Computed values

ωB97M-V//r2SCAN+rVV10 run on amorphous SiO2 with 4.1 OH per nm², reaction O-[C3H9Si]* + AlMe3 → O-AlMe2* + [C3H9Si]Me (AlMe3 = trimethylaluminium) at a full inhibitor layer of (dimethylamino)trimethylsilane (bound by SiMe3(NMe2) + H* → SiC3H9* + C2H7N; 2.8 per nm²), 1.45 nm² cell (remark: not checked against measurements; one patch of a glass that a learned potential made; the slab has a lower form) finished: transition-state energy (relative to the separated reactants) = 1.08 eV, activation barrier (from the adsorbed state) = 1.70 eV, reaction energy (from the separated reactants to the adsorbed products) = -0.86 eV, reaction energy (from the separated reactants to the separated products) = -0.52 eV